At the r²SCAN+rVV10 level, an I-for-Se substitution (site 2 of 3) in Mg2CdSe3 (Cc, #9) (1-in-18 replacement) shows a calculated widest gap near the Fermi level of 2.319 eV and a calculated gap between filled and empty levels of 0.000 eV.
At the HSE06 hybrid DFT level, a Cd-for-Ga substitution (next to 3 As and 1 P) in Ga2Al5P5As2 (Cm, #8) (x_Cd = 25%) shows a calculated widest gap near the Fermi level of 1.499 eV and a calculated gap between filled and empty levels of 0.000 eV.